Simulation summary

Task: estimate the rev-vdW-DF2 result for the transition-state structure for F diffusing into the Nb(110) slab (fluorine coverage 1.6 nm⁻², connecting the most favorable sites on the surface and at most 2.15 Å beneath it).
Answer: lower transverse-mode frequency of fluorine in the rigid-lattice approximation 383 1/cm and vibrational wavenumber of F in the frozen host (upper of two modes normal to the path) 518 1/cm